Computed values

When BiRuO4 (P2_1/c, No. 14) is calculated with r²SCAN+U, with PBEsol+U's ε∞, the static k value is 65.7.
When Sr4Hf2Ta9Fe10Sb11S4 (I-4m2) is calculated with r2SCAN meta-GGA, the crystal density is 9.22 g/cm3, the decomposition energy ΔEd (compound minus competing phases) is 29 meV per atom, the cohesive energy per atom is 5.10 eV/atom and the Fermi-level density of states is 0.03 per eV per atom.
When NaYMgF6 (P3) is calculated with r2SCAN meta-GGA, the crystal density is 4.13 g/cm3, the decomposition energy ΔEd (compound minus competing phases) is 65 meV per atom and the cohesive energy per atom is 5.24 eV/atom.
When Y2Ir3Cu (P63/mmc) is calculated with r2SCAN meta-GGA, the cell volume per atom is 17.5 Å³ per atom.
We ran r2SCAN meta-GGA on SrCa3Si8 (P-3m1, No. 164) and found that its crystal density is 2.73 g/cm3, its decomposition energy ΔEd (compound minus competing phases) is 18 meV per atom, its cohesive energy per atom is 4.19 eV/atom and its Fermi-level density of states is 0.16 per eV per atom.
We ran HSE06 hybrid DFT on GaAl4N5 (P3m1, No. 156) and found that its magnetic moment is 0.00 μ_B/atom.
We ran r2SCAN meta-GGA on Zn2SnAs2Se (I-4m2, No. 119) and found that its G-modulus is 34 GPa and its tensile modulus is 86 GPa.
When InTiNbO6 (P4_2nm, No. 102) is calculated with r2SCAN meta-GGA, the computed Eg is 2.52 eV.